Crystal, Symmetry, System, Method, Remark, Result
Pb7Ge5O16, Pm, -, GGA-PBEsol, doubtful, direction-averaged hole mass mh (harmonic mean) 1.081 mₑ
W4MoS6Te4, Cm, "freestanding sheet, 2 monolayers", r2SCAN+D3(BJ)-ATM, -, direction-averaged hole mass mh (harmonic mean) 2.398 mₑ
Ba2ZnSn, P21/m, -, PET-OMat-S (machine-learned potential), -, K0 19 GPa
MnCoSe2, P-4m2, "freestanding sheet, 3 monolayers", r2SCAN+rVV10, -, calculated band-gap energy 0.00 eV